Computed values

Compound, Symmetry, Case, Functional, Result
HfZr3STe7, P3m1, "neutral Zr-on-Te antisite (site 4 of 7), 48-atom cell", rVV10, mean outward shift of the defect site's first shell of neighbours -0.128 Å; largest shift of a host atom 0.203 Å
HgC4N2H4Br2, "C2/m, #12", "neutral Br monovacancy (VBr), simulation box of 26 atoms", DSH, computed gap between filled and empty levels 2.259 eV; net spin moment of the cell 1 μB; largest spin moment on one atom 0.355 μB
NbRhCuIn, "F-43m, #216", -, TM, computed gap between filled and empty levels 0.087 eV
K2CdGeSe4, I-4, "(100) surface, 11.3 Å film", HISS, electron affinity 3.4 eV
scandium monogermanide (ScGe), "Pnma, #62", "(001) face, 8.1 Å slab", r2SCAN+SOC, work function 3.8 eV
(11-20) Rb2RhF6 surface, "P-3m1, #164", 11.8 Å slab, r2SCAN meta-GGA, surface energy 0.4 J/m²
SrLaNiO4, "I4mm, #107", "Sn substituting for Ni (SnNi), sublattice concentration 1/5", GGA-PBEsol, density of states within about 0.4 eV of the Fermi level 0.187 states/eV per atom; spin polarisation near the Fermi level 13.18 %; net spin moment of the cell 0.985 μB; largest spin moment on one atom 0.188 μB
WMo2Se6, -, "neutral Se antisite on the Mo site (SeMo) (site 1 of 2) in a sheet, simulation box of 27 atoms", AM05, ionization energy 4.9 eV